Task: estimate the HSE12 result for Mg3Sc4Cu (No. 123).
Answer: density of states within about 0.4 eV of the Fermi energy 0.514 states/eV per atom

Q: What does r2SCAN+SOC give for As substituting for Si (5-fold site) in Ba2Au4AgSi3 (C222) (1 in 9)?
A: The density of states within about 0.4 eV of the Fermi energy is 0.351 states/eV per atom.

Task: estimate the PBEsol result for a substitutional rhodium impurity at the palladium site (Rh_{Pd}) in MoSi2-type Ti2Pd (No. 139) (sublattice concentration 1/9).
Answer: density of states within about 0.4 eV of the Fermi energy 0.752 states/eV per atom

Q: What does HSE06 give for a neutral indium vacancy defect (Vac_{In}) in ZrCoZnIn (No. 216) (32-atom supercell)?
A: The density of states within about 0.4 eV of the Fermi energy is 0.611 states/eV per atom.

Task: estimate the HSE06 result for a substitutional tin impurity at the indium site (Sn_{In}) in ZrIr2In (No. 139) (sublattice concentration 1/8).
Answer: density of states within about 0.4 eV of the Fermi energy 0.199 states/eV per atom

Task: estimate the LAK result for neutral antisite niobium on the scandium sublattice (Nb_{Sc}) in ScNbPd6 (No. 123) (32-atom supercell).
Answer: density of states within about 0.4 eV of the Fermi energy 0.681 states/eV per atom

Task: estimate the HSE06 result for a substitutional zirconium atom (Zr_{Ta}) (16-fold site) in Ta (No. 194) (sublattice concentration 1/36).
Answer: density of states within about 0.4 eV of the Fermi energy 0.658 states/eV per atom

Task: estimate the PBEsol result for neutral antisite tin on the platinum sublattice (Sn_{Pt}) in Ta6PtSn (No. 200) (32-atom supercell).
Answer: density of states within about 0.4 eV of the Fermi energy 1.017 states/eV per atom

Task: estimate the LDA result for K2BaTa3O9 (No. 164).
Answer: density of states within about 0.4 eV of the Fermi energy 0.142 states/eV per atom

Q: What does PBEsol give for PtCuAl (No. 164)?
A: The density of states within about 0.4 eV of the Fermi energy is 0.339 states/eV per atom.

Q: What does HSE06 give for a neutral carbon vacancy defect (Vac_{C}) (next to 3 Ta and 3 Ti) in TiTa5Al2C4 (No. 164) (48-atom supercell)?
A: The density of states within about 0.4 eV of the Fermi energy is 0.187 states/eV per atom.

Q: What does PBEsol give for a substitutional magnesium impurity at the indium site (Mg_{In}) (12-fold site) in DyCoIn5 (No. 123) (sublattice concentration 1/20)?
A: The density of states within about 0.4 eV of the Fermi energy is 1.027 states/eV per atom, the spin polarization around the Fermi energy is -60.22 %, the total magnetic moment per cell is 18.67 μB and the highest spin magnetic moment among all atomic sites is 4.676 μB.

Task: estimate the PBEsol result for a substitutional zinc impurity at the magnesium site (Zn_{Mg}) in Mg2PdBi (No. 123) (sublattice concentration 1/16).
Answer: density of states within about 0.4 eV of the Fermi energy 0.355 states/eV per atom

Task: estimate the PBEsol+U result for a substitutional yttrium impurity at the gadolinium site (Y_{Gd}) in GdAl2Si2 (No. 164) (sublattice concentration 1/6).
Answer: density of states within about 0.4 eV of the Fermi energy 0.316 states/eV per atom, spin polarization around the Fermi energy 6.12 %, total magnetic moment per cell 35.83 μB and highest spin magnetic moment among all atomic sites 6.926 μB

Task: estimate the HSE06 result for a neutral Al-on-Rh antisite in Hf3Rh2NiInAl2 (Cm) (27-atom cell).
Answer: density of states within about 0.4 eV of the Fermi energy 0.277 states/eV per atom

Q: What does r2SCAN give for a neutral Ti vacancy (next to 2 Ge, 8 Si and 4 Ti) in Ti3VGeSi7 (P2) (36-atom cell)?
A: The density of states within about 0.4 eV of the Fermi energy is 0.392 states/eV per atom.

Q: What does LDA give for BaNb4O6 (No. 123)?
A: The density of states within about 0.4 eV of the Fermi energy is 0.271 states/eV per atom.

Task: estimate the r2SCAN+SOC result for Al substituting for B in Sr2Pt6BSb (R-3m) (1 in 4).
Answer: density of states within about 0.4 eV of the Fermi energy 0.417 states/eV per atom

Q: What does HSE06 give for a substitutional nickel impurity at the platinum site (Ni_{Pt}) (12-fold site) in Pt5Sn2 (No. 123) (sublattice concentration 1/20)?
A: The density of states within about 0.4 eV of the Fermi energy is 0.196 states/eV per atom.

Q: What does HSE06 give for a neutral copper vacancy defect (Vac_{Cu}) in Ba2PdCuAl6 (No. 166) (40-atom supercell)?
A: The density of states within about 0.4 eV of the Fermi energy is 0.272 states/eV per atom.

Task: estimate the r2SCAN+rVV10 result for a substitutional copper impurity at the cobalt site (Cu_{Co}) in Nb2Cr3Co (No. 166) (sublattice concentration 1/4).
Answer: density of states within about 0.4 eV of the Fermi energy 1.175 states/eV per atom

Task: estimate the r2SCAN result for a substitutional tin impurity at the silicon site (Sn_{Si}) (next to 4 Ge, 1 Mo, 1 Si and 4 W) in ordered W0.5Mo0.5Ge0.5Si1.5 (No. 99) (sublattice concentration 1/12).
Answer: density of states within about 0.4 eV of the Fermi energy 0.136 states/eV per atom

Q: What does LDA give for a neutral Ga-on-Sn antisite in Ga6AlSn (P4/mmm) (32-atom cell)?
A: The density of states within about 0.4 eV of the Fermi energy is 0.488 states/eV per atom.

Task: estimate the HISS result for TiVPd4 (No. 12).
Answer: density of states within about 0.4 eV of the Fermi energy 0.515 states/eV per atom

Q: What does TM give for Y3Co2Al9 (No. 12)?
A: The density of states within about 0.4 eV of the Fermi energy is 0.428 states/eV per atom.

Task: estimate the LDA result for a neutral Se vacancy (site 2 of 3) in PdNb2Se6 (C2/m) (27-atom cell).
Answer: density of states within about 0.4 eV of the Fermi energy 0.297 states/eV per atom

Task: estimate the optB88-vdW result for 1T-SiTe2.
Answer: density of states within about 0.4 eV of the Fermi energy 0.512 states/eV per atom

Task: estimate the WC result for ordered V3Sn0.5Ge0.5 (No. 200).
Answer: density of states within about 0.4 eV of the Fermi energy 1.344 states/eV per atom

Q: What does r2SCAN give for Al substituting for Si (next to 9 Si, 4 Ti and 1 W) in Ti3WSi8 (C222) (1 in 16)?
A: The density of states within about 0.4 eV of the Fermi energy is 0.297 states/eV per atom.

Q: What does BEEF-vdW give for Sr8Pt4Cu12PbAs15 (I-4m2)?
A: The density of states within about 0.4 eV of the Fermi energy is 0.378 states/eV per atom.

Q: What does r2SCAN+SOC give for a substitutional ruthenium impurity at the tantalum site (Ru_{Ta}) in LiBa3Ta2O9 (No. 164) (sublattice concentration 1/6)?
A: The density of states within about 0.4 eV of the Fermi energy is 0.371 states/eV per atom.

Task: estimate the r2SCAN result for a substitutional germanium impurity at the silicon site (Ge_{Si}) (8-fold site) in Nb5Si4 (No. 193) (sublattice concentration 1/16).
Answer: density of states within about 0.4 eV of the Fermi energy 0.507 states/eV per atom